Simulation summary

Q: What does B3LYP-D4/C-PCM with no outer waters give for [Fe(NH3)3(OH)(H2O)2]²⁺(aq) (spin-5/2 octahedral complex)?
A: The shortest bond length from Fe to ammonia is 2.135 Å, the longest bond length from Fe to ammonia is 2.176 Å, the d(Fe–OH) is 1.851 angstrom and the bond length R(Fe–OH₂) is 2.176 angstrom.

Q: What does B3LYP-D4/C-PCM with no outer waters give for the [Fe(NH3)6]3+ cation in aqueous media (doublet state, octahedral geometry)?
A: The shortest bond length from Fe to ammonia is 2.007 Å and the longest bond length from Fe to ammonia is 2.013 Å.